Calculated properties

r2SCAN+U predicts that MgFe$_{4}$(PO$_{4}$)$_{4}$ (P$\bar{1}$) has an electrons per atom (filled shells, Fe 3d) of 5.9, a band centre from the valence band top (filled shells, Fe 3d) of -4.86 eV, an electrons per atom (filled shells, P 3p) of 1.0, a band centre from the valence band top (filled shells, P 3p) of -6.14 eV, an electrons per atom (filled shells, O 2p) of 5.1 and a band centre from the valence band top (filled shells, O 2p) of -4.00 eV.